RPBE predicts that silicon substituted for titanium at the (101) twin boundary in C54-structured TiSi2 (one antisite atom per 0.80 nm², with a the shortest axis and c the longest) (remark: not checked against measurements) has a segregation energy from a substitutional site in bulk TiSi2 (negative if bound) (most stable site) of -0.52 eV.